{"compound": "clean, OH-free siloxane surface of α-quartz SiO₂(0001)", "system": "reaction NH3 → NH2* + H* (dissociative adsorption), slab area 1.44 nm² per cell", "method": "r²SCAN+rVV10", "remark": "the saddle may be that of another motion", "ΔZPE‡ relative to the adsorbed pre-reaction complex [eV]": -0.06, "ZPE correction to the TS energy (relative to separated reactants) [eV]": 0.06}